## BaScPd₂Ga₂ (P3̄m1, no. 164), in the BaYPd₂Ga₂ lattice
GGA-PBEsol results
ρ(300 K): 51.2 μΩ-cm

## HfTaSi (Ima2, no. 46)
DFT-LDA results
density of states N(E) averaged over approximately E_F ± 0.2 eV: 0.545 states/eV per atom

## Co₄Ni₄AsP₃ (I4mm, no. 107)
vdW-DF2 results
remark: doubtful: the average over energy may be far from the value at the Fermi level itself, and can even change the other way
density of states N(E) averaged over approximately E_F ± 0.4 eV: 0.530 states/eV per atom

## Zr₂RuSi₂ (Immm, no. 71)
BEEF-vdW results
density of states N(E) averaged over approximately E_F ± 0.2 eV: 0.593 states/eV per atom

## CaMg₅Se₆ (C2/m, no. 12)
r2SCAN meta-GGA results
lattice parameter along the a axis: 6.804 Å
b-axis length: 11.79 Å
unit cell dimension c: 6.800 Å
mass per unit volume: 4.103 g/cm3
nearest-neighbor distance averaged over all atoms: 2.711 Å
conventional-cell β: 109.5 °

## CaLaPt₄ (F4̄3m, no. 216)
HSE06 hybrid DFT results
remark: doubtful: it includes the strain energy of another functional's geometry
ΔE_f: -1.14 eV per atom

## BaTiV₂O₈ (C2/m, no. 12)
GGA-PBEsol results
average volume per atom: 15.2 Å³ per atom

## In₂AlPAs₂ (Cm, no. 8)
r2SCAN+D3(BJ)+SOC results
average volume per atom: 25.2 Å³ per atom

## TaMoCuPt (Pmmm, no. 47)
r2SCAN meta-GGA results
average volume per atom: 15.0 Å³ per atom

## TiWGeSi3 (P4mm)
GGA-PBEsol results
remark: without LO-TO splitting
highest Γ-point phonon frequency: 358 cm^-1

## Mg3ZnSTe3 (R3m)
HSE06 hybrid DFT results
frequency of the lowest Γ-point optical mode (negative values denote imaginary frequencies): 61.45 cm^-1

## Ta₂AlCo₅ (C222, no. 21)
MACE-MPA-0 (machine-learned potential) results
average volume per atom: 12.7 Å³ per atom

## Ba₂ReH₇ (Cm, no. 8), (001) plane strained biaxially by -1.6%
vdW-DF3-opt2 results
energy relative to the unstrained structure: 1.785 meV per atom
average in-plane stress (tensile positive): -1.222 GPa

## CuTiP2 (P4/nmm)
MACE-MPA-0 (machine-learned potential) results
elastic stiffness coefficient c44: 75.63 GPa
VRH Poisson's ratio: 0.298
aggregate compressional wave velocity V_P: 6.339 km/s
polycrystalline transverse sound velocity: 3.401 km/s
Debye temperature (elastic): 479.5 K

## TiFeTe (F4̄3m, no. 216)
GGA-PBEsol results
bulk modulus B_0: 163 GPa

## SrSnSeO₆ (P312, no. 149)
GGA-PBEsol results
remark: doubtful
directionally averaged hole effective mass (harmonic mean): 4.412 m₀